Simulation summary

Ga2GeSe (space group I-42d) (at 6 GPa) was studied in DFT-HSE06, where its calculated smallest valence-to-conduction band gap at the same k-point equals 1.673 eV.
YTeH (space group C2/m) was studied in DFT-HSE06, where its calculated smallest valence-to-conduction band gap at the same k-point equals 1.156 eV.
Sn5Se3Te2 (space group C2/m) (on the lattice of Pb5Se3Te2) was studied in DFT-HSE06, where its calculated smallest valence-to-conduction band gap at the same k-point equals 0.248 eV.
Within M06, Na2GeMoN4 (space group I-4) (uniaxial strain ∥ [001]: -1.6%) is found to have a calculated smallest valence-to-conduction band gap at the same k-point of 3.995 eV.
CuAlO2 (space group I-42d) was studied in HISS (remark: doubtful), where its calculated smallest valence-to-conduction band gap at the same k-point equals 2.683 eV.
Within DFT-HSE06, AlB3P2Sb2 (space group Cmm2) (remark: doubtful) is found to have a calculated smallest valence-to-conduction band gap at the same k-point of 0.355 eV.
Within EV93, CdHgZn2S4 (space group I-42m) is found to have a calculated smallest valence-to-conduction band gap at the same k-point of 1.625 eV.
ZnCd4SSe4 (space group Imm2) ([100]–[010] shear strain: +3%) was studied in DFT-r2SCAN, where its calculated smallest valence-to-conduction band gap at the same k-point equals 1.135 eV.
Within r2SCAN0, MgS2 (space group Pa-3) (ε_biax = -2% in the (001) plane) is found to have a calculated smallest valence-to-conduction band gap at the same k-point of 4.622 eV.
Within DFT-PBEsol, MgLa2GeO6 (space group R-3) is found to have a calculated smallest valence-to-conduction band gap at the same k-point of 4.556 eV.
C54 RuAl2 was studied in DFT-HSE06, where its calculated smallest valence-to-conduction band gap at the same k-point equals 1.761 eV.
Within TASK, Hf2TiS6 (space group P-3m1) (ε_biax = -2% in the (0001) plane) is found to have a calculated smallest valence-to-conduction band gap at the same k-point of 0.952 eV.
Cs2Ba2AsSb (space group P4mm) (P = 2 GPa) was studied in HSE12, where its calculated smallest valence-to-conduction band gap at the same k-point equals 1.955 eV.
TaRuSb (space group F-43m) (uniaxial strain ∥ [001]: +2.4%) was studied in DD-RSH-CAM, where its calculated smallest valence-to-conduction band gap at the same k-point equals 2.193 eV.
Hg2Mg2Se3Te (space group P-4m2) (ε_biax = +0.8% in the (100) plane) was studied in r2SCANh, where its calculated smallest valence-to-conduction band gap at the same k-point equals 1.013 eV.
Within DFT-r2SCAN, GeSe2 (space group Pa-3) (on the lattice of PbSe2) is found to have a calculated smallest valence-to-conduction band gap at the same k-point of 0.667 eV. In experiments on unstrained GeSe2 (P21/c), the band gap is 2.5 eV (crystalline).